{"compound": "RbAgS", "space_group": "I4/mmm", "method": "r2SCAN", "net moment [μB per atom]": 0.00}
{"compound": "LiNi(SeO4)2", "space_group": "P-1", "method": "r2SCAN", "net moment [μB per atom]": 0.00}
{"compound": "RbTiSe2", "space_group": "R-3m", "method": "PBE", "net moment [μB per atom]": 0.00}
{"compound": "Zr-Rh-Sn compound ZrRhSn", "space_group": "P6̄2c", "method": "r2SCAN", "net moment [μB per atom]": 0.00}